DFT results

| compound | symmetry | method | calculated electronic band gap [eV] |
|---|---|---|---|
| Bi2 Ca1 O6 | P-31m, No. 162 | TPSS | 1.50 |
| Co2 Pt1 Rh1 | I-4m2, No. 119 | PBEsol+DMFT | 0.00 |